First-principles data

1. CsI3Sr (Cmcm, No. 63), (010) slab: r²SCAN surface formation energy 0.2 J m⁻²